Simulation summary

- CsMg4PAs2 (space group P4/mmm), 3 GPa: DFT (r2SCAN) a-axis length 4.348 Å, c lattice constant 10.26 Å, density ρ 3.518 g/cm3, average nearest-neighbor distance ⟨dNN⟩ 2.730 Å, min. Cs–1NN distance 3.767 Å, distance from cesium to the furthest atom in its first coordination sphere 4.348 Å
- RbAsH (space group P-1): hybrid DFT (HSE06) a-axis length 12.16 Å, b 5.432 Å, c lattice constant 4.882 Å, density ρ 3.329 g/cm3, average nearest-neighbor distance ⟨dNN⟩ 2.010 Å, average bond length from Rb to its 3 closest atoms 2.959 Å
- Ti3S2Se4 (space group P3m1), (0001) biaxial strain, ε = -1%: r2SCAN+D3(BJ) a-axis length 3.454 Å, c lattice constant 17.95 Å, density ρ 4.688 g/cm3, average nearest-neighbor distance ⟨dNN⟩ 2.478 Å, min. Se–1NN distance 2.527 Å, distance from selenium to the furthest atom in its first coordination sphere 2.554 Å
- SnZr3STe7 (space group P3m1), -1.2% biaxial strain in the (0001) plane: r2SCAN+rVV10 a-axis length 3.929 Å, c lattice constant 26.91 Å, density ρ 6.082 g/cm3, average nearest-neighbor distance ⟨dNN⟩ 2.848 Å, min. Sn–1NN distance 2.904 Å, distance from tin to the furthest atom in its first coordination sphere 2.905 Å